Simulation summary

r²SCAN predicts that KLaTa₂O₆ (potassium lanthanum tantalum oxide) (space group P4/mmm) has an electronic DOS in a window of about ±0.2 eV centered on the Fermi energy of 0.267 states/eV per atom.
GGA-PBE gives intermetallic Ti₃Ag₅ (space group P4/mmm) an electronic DOS in a window of about ±0.2 eV centered on the Fermi energy of 0.740 states/eV per atom, a degree of spin polarisation around E_F of 5.97 % and a max. atomic spin moment m_s of 0.533 μB.
GGA-PBEsol predicts that intermetallic Fe₂CoPd (space group Pmmm) has an electronic DOS in a window of about ±0.2 eV centered on the Fermi energy of 1.023 states/eV per atom, an average Fermi velocity of 2.764 10⁵ m/s, a degree of spin polarisation around E_F of -69.87 % and a max. atomic spin moment m_s of 2.724 μB.
r2SCAN+rVV10 gives S2 Se2 Sn1 Ti1 (space group P2/m) an electronic DOS in a window of about ±0.2 eV centered on the Fermi energy of 0.195 states/eV per atom.
GGA-PBEsol predicts that CoSe (cobalt selenide) (space group Fm3̄m) (P = 3 GPa) has an electronic DOS in a window of about ±0.2 eV centered on the Fermi energy of 1.197 states/eV per atom, an average Fermi velocity of 4.164 10⁵ m/s, a Voigt–Reuss–Hill shear modulus of 35.29 GPa, a Hill Young's modulus E_H of 98.70 GPa, a c11 of 295.8 GPa and a c12 of 94.64 GPa.
GGA-PBE gives intermetallic DyPtBi (space group F4̄3m) an electronic DOS in a window of about ±0.2 eV centered on the Fermi energy of 2.683 states/eV per atom, an average Fermi velocity of 0.571 10⁵ m/s, a degree of spin polarisation around E_F of -91.56 %, a max. atomic spin moment m_s of 4.743 μB, a Voigt–Reuss–Hill shear modulus of 30.09 GPa and a Hill Young's modulus E_H of 79.68 GPa.
r²SCAN gives NiAs-type MoN (space group P63/mmc) an electronic DOS in a window of about ±0.2 eV centered on the Fermi energy of 0.457 states/eV per atom and an average Fermi velocity of 7.111 10⁵ m/s.
GGA-PBE predicts that Li₂FeO₂ (lithium iron oxide) (space group P3̄m1) has an electronic DOS in a window of about ±0.2 eV centered on the Fermi energy of 0.330 states/eV per atom, a degree of spin polarisation around E_F of -100 % and a max. atomic spin moment m_s of 3.538 μB.
LDA gives L12 Ag₃In an electronic DOS in a window of about ±0.2 eV centered on the Fermi energy of 0.292 states/eV per atom.
GGA-PBE gives MgBi (space group P-6m2) an electronic DOS in a window of about ±0.2 eV centered on the Fermi energy of 0.522 states/eV per atom and an average Fermi velocity of 10.17 10⁵ m/s.
r²SCAN predicts that an ultrathin sheet of ZrSnSe₄ (zirconium tin selenide) (uniaxial strain ε_yy = +1%, y in-plane and ⊥ shortest lattice vector) has an electronic DOS in a window of about ±0.2 eV centered on the Fermi energy of 0.161 states/eV per atom.
GGA-PBE predicts that intermetallic HfTlAlBi₂ (space group P4̄m2) (-2.4% isotropic strain within the (100) plane) has an electronic DOS in a window of about ±0.2 eV centered on the Fermi energy of 0.725 states/eV per atom, a strain energy of 6.161 meV/atom and a ⟨σ_∥⟩ (tension positive) of -1.317 GPa.
WC predicts that intermetallic Fe₂Co₅Pd₃ (space group P3m1) has an electronic DOS in a window of about ±0.2 eV centered on the Fermi energy of 1.173 states/eV per atom, a degree of spin polarisation around E_F of -57.56 % and a max. atomic spin moment m_s of 2.467 μB.
GGA-PBE gives LaYCo4P4 (space group C2/m) (+1% biaxial strain in the (001) plane) an electronic DOS in a window of about ±0.2 eV centered on the Fermi energy of 0.454 states/eV per atom, a degree of spin polarisation around E_F of 4.05 %, a max. atomic spin moment m_s of 0.765 μB, a strain energy of 2.275 meV/atom and a ⟨σ_∥⟩ (tension positive) of 2.595 GPa.
r²SCAN predicts that intermetallic TiAl (space group P4/nmm) (+1% uniaxial strain parallel to [110]) has an electronic DOS in a window of about ±0.2 eV centered on the Fermi energy of 0.865 states/eV per atom and an applied uniaxial stress (σ > 0 for tension) of 0.826 GPa.
PBE+D3(BJ) predicts that Nb1 S3 Se1 W1 (space group P3m1) (biaxially strained by +2.4% in the (0001) plane, cell otherwise fixed) (remark: doubtful: the average over energy may be far from the value at the Fermi level itself, and can even change the other way) has an electronic DOS in a window of about ±0.2 eV centered on the Fermi energy of 0.471 states/eV per atom.